{"formula": "rhombohedral WTeO₆", "sg": "R32", "xc": "r²SCAN", "ΔEf [eV atom⁻¹]": -1.60}